Computed values

When Rb7Br9 [P2/m] (start: HSE06) is calculated with derived from G0W0 from HSE06, the Eg(G0W0) − Eg(HSE06) is 1.73 eV.

We ran derived from G0W0 from HSE06 on Cs5Pb3F15 [R3m] (start: HSE06) and found that its Eg(G0W0) − Eg(HSE06) is 1.97 eV.

When KSrAs [P4/nmm] (start: HSE06) is calculated with derived from G0W0 from HSE06, the Eg(G0W0) − Eg(HSE06) is 0.61 eV.

We ran derived from G0W0 from HSE06 on CaO2 [Pnma] (start: HSE06) and found that its Eg(G0W0) − Eg(HSE06) is 1.72 eV.

When NaBa₂VO₄(O₂) [I4/mcm] is calculated with derived from G0W0 from HSE06, the Eg(G0W0) − Eg(HSE06) is 1.27 eV.